Computed values

formula; symmetry; system; method; result
ordered W0.5Mo0.5Se2; P-6m2; under biaxial strain of +2.4% in the (0001) plane; GFN1-xTB (tight binding); "energy relative to the unstrained cell 11.82 meV/atom; mean in-plane stress, positive in tension 3.925 GPa"
HgClI; P-4m2; under +1.5% shear between [100] and [001]; GW (G0W0@PBE); calculated smallest direct gap 1.483 eV